Calculated properties

## Ag2 Ra1 Se4 Sn1 (#23), (001)-oriented surface, slab thickness = 8.5 Å
HSE06 results
surface energy: 0.21 J/m²

## Ag1 Cu2 Mg1 (#139), (100)-oriented surface, slab thickness = 9.6 Å
HSE06 results
remark: doubtful: it includes the strain energy of another functional's geometry
surface energy: 1.09 J/m²

## Al8 Ga2 V1 (#2), (001)-oriented surface, slab thickness = 6.9 Å
PET-OMAD-S (machine-learned potential) results
surface energy: 0.89 J/m²

## Al1 Cr5 (#65), (100)-oriented surface, slab thickness = 8.2 Å
optB86b-vdW results
remark: doubtful: it includes the strain energy of another functional's geometry
surface energy: 2.99 J/m²